[r2SCAN+rVV10] Rh2As (space group Fm-3m): bulk elastic modulus = 219 GPa
[r2SCAN+rVV10] Cs2HgCl4 (space group Pnma): self-trapped hole (STH) binding energy = 1.06 eV, hole polaron level above the VBM = 3.15 eV
[r²SCAN] Fe17Pt2 (space group I4/mmm): mass per unit volume = 9.60 g/cm^3, energy relative to the most stable decomposition products = 60 meV per atom, cohesive energy = 4.82 eV/atom, DOS(EF) = 0.71 per eV per atom
[r²SCAN] ScHf2N3 (space group P-3m1), (10-13)-oriented surface: work function = 2.68 eV
[HSE06] MgVO2 (space group I41/amd): maximum local magnetic moment = 2.18 Bohr magnetons, magnetisation μ0M = 0.00 T, min(E_non-FM) − EFM = -242 meV per magnetic atom
[r2SCAN+U] Mo3(P2O7)2 (space group P1): maximum local magnetic moment = 2.48 Bohr magnetons, magnetisation μ0M = 0.00 T, min(E_non-FM) − EFM = -2 meV per magnetic atom
[r²SCAN] KTh2(PO4)3 (space group R-3c): ΔEf = -3.09 eV/atom
[r²SCAN] Sc6Hf6Ti4C11 (space group R-3m): mass per unit volume = 7.14 g/cm^3, energy relative to the most stable decomposition products = 44 meV per atom, cohesive energy = 6.92 eV/atom, DOS(EF) = 0.23 per eV per atom
[r²SCAN] AlSi4C4N (space group Cmc21), (1 5 0)-oriented surface: specific surface energy = 2.54 J m⁻²
[r²SCAN] Ta4W5 (space group I4/mmm): magnetization M = 0.00 Bohr magnetons per atom
[HSE06] Li2CaMo6Se8 (space group P-1): theoretical direct gap Eg^dir = 1.94 eV, theoretical SOC-corrected band gap = 1.79 eV
[r²SCAN] Sc3Hf2Hg2B8 (space group P-3m1): bulk elastic modulus = 149 GPa
[r2SCAN+rVV10] Ta2Co2GaSb (space group Pmc21): bulk elastic modulus = 164 GPa
[r²SCAN] NaLaTa2O7 (space group Imma): mass per unit volume = 7.21 g/cm^3, energy relative to the most stable decomposition products = 38 meV per atom, cohesive energy = 6.91 eV/atom
[r²SCAN] MgHf4C3N2 (space group R-3m): mass per unit volume = 11.09 g/cm^3, energy relative to the most stable decomposition products = 34 meV per atom, cohesive energy = 7.25 eV/atom, DOS(EF) = 0.09 per eV per atom
[r²SCAN] Cd3SiAs2S2 (space group P-4m2): ΔEf = -0.45 eV/atom
[HSE06] Cs2S6O19 (space group P-1): theoretical direct gap Eg^dir = 6.93 eV
[r2SCAN+rVV10] Ba2La8Al2Sb2O3 (space group I4/mmm): shear modulus μ = 32 GPa, Young's modulus E = 81 GPa
[r²SCAN] MgAuAl (space group F-43m), (111) surface: specific surface energy = 0.92 J m⁻²
[r²SCAN] BeGeAsP (space group Cc): bulk elastic modulus = 84 GPa
[r2SCAN+rVV10] La10C2O3N5 (space group C2/m), (3 1 -4)-oriented surface: specific surface energy = 0.89 J m⁻²
[r2SCAN+rVV10] AlGeSbO6 (space group P42nm): mass per unit volume = 5.97 g/cm^3, energy relative to the most stable decomposition products = -11 meV per atom, cohesive energy = 5.31 eV/atom
[r²SCAN] Ni9Pd2B10 (space group C2/m): ΔEf = -0.22 eV/atom
[HSE06] Ge5O(AsO4)6 (space group R-3): theoretical band gap Eg = 4.78 eV
[r²SCAN] Y6Sc13Pt45 (space group R3m), hydrogen at an interstitial site (H_i): interstitial hydrogen binding energy = 1.13 eV, V(host + one H atom) − V(host) = 0.7 Å3, Δμ_tot of the cell upon incorporation of a single H atom = -0.80 Bohr magnetons
[r2SCAN+rVV10] Cd4(BH4)I7 (space group P3m1), (10-11)-oriented surface: specific surface energy = 0.18 J m⁻²
[r²SCAN] IrAsS (space group Pmn21): volume = 16.9 Å3/atom
[the study of adsorption in HSE06+D4 (starting from r2SCAN's structures)] TbP (space group Fm-3m), (1 0 0)-oriented surface: H adsorption energy (HSE06+D4) = 0.54 eV, E_ads of CO (HSE06+D4) = -0.55 eV, ΔΔE_ads(H − CO) with the D4-corrected HSE06 hybrid functional = 1.09 eV
[r2SCAN+rVV10] Rh2Pd6ZnIn7 (space group Fd-3m): volume = 16.6 Å3/atom
[GW (G0W0@r2SCAN)] ilmenite CdSnO3 (space group R-3), start: r²SCAN: theoretical band gap Eg = 3.13 eV [experiment: band gap = 3.07 eV (ilmenite)]
[r²SCAN] TiTaBi (space group P4/nmm): mass per unit volume = 10.75 g/cm^3, energy relative to the most stable decomposition products = 44 meV per atom, cohesive energy = 5.09 eV/atom, DOS(EF) = 0.82 per eV per atom
[r²SCAN] PdZnAl4As4 (space group I-4): volume = 22.6 Å3/atom